Calculated properties

DFT-LDA gives Si substituting for Ga in V3Ga2C (P4132) (1 in 8) a calculated E<sub>LUMO</sub> − E<sub>HOMO</sub> of 0.000 eV. hybrid DFT (HSE06) predicts that Sn-site Pt (Pt<sub>Sn</sub>) in stannite Cu<sub>2</sub>HgSnSe<sub>4</sub> (I-42m) (1 out of 4) has a calculated E<sub>LUMO</sub> − E<sub>HOMO</sub> of 0.000 eV. MS-PBEl predicts that Se-site I (I<sub>Se</sub>) (site 1 of 4) in zirconium tin selenide ZrSn<sub>3</sub>Se<sub>8</sub> (P-1) (1 out of 16) has a calculated E<sub>LUMO</sub> − E<sub>HOMO</sub> of 0.000 eV. DFT (PBEsol) predicts that InGa<sub>3</sub>PAs<sub>3</sub> (P1) has a calculated E<sub>LUMO</sub> − E<sub>HOMO</sub> of 0.184 eV. DFT (r2SCAN) gives a neutral S vacancy defect (Vac<sub>S</sub>) in Pu<sub>2</sub>O<sub>2</sub>S (plutonium(III) oxysulfide) (P-3m1) (supercell of 30 atoms) a calculated E<sub>LUMO</sub> − E<sub>HOMO</sub> of 0.000 eV. hybrid DFT (HSE06) predicts that a neutral In-on-P antisite (next to 4 In) in In5GaP2As4 (P3m1) (36-atom cell) (remark: doubtful: the moment doesn't fit the electron count, so bands are partly filled on this k-mesh) has a calculated E<sub>LUMO</sub> − E<sub>HOMO</sub> of 0.000 eV, a total spin magnetic moment of the cell of 1 μB and a highest spin magnetic moment among all atomic sites of 0.118 μB. DFT (r2SCAN) predicts that Ga substituting for Zn (site 4 of 4) in Cd3Zn4Te7 (R3m) (25% Ga) has a calculated E<sub>LUMO</sub> − E<sub>HOMO</sub> of 0.000 eV. hybrid DFT (HSE06) gives a neutral Pb-on-Te antisite (site 2 of 2) in Pb4SeTe3 (Cmmm) (32-atom cell) (remark: doubtful: a hybrid seldom loses a moment, so this one has probably kept a false state from its start) a calculated E<sub>LUMO</sub> − E<sub>HOMO</sub> of 0.000 eV, a total spin magnetic moment of the cell of 0.000 μB and a highest spin magnetic moment among all atomic sites of 0.000 μB.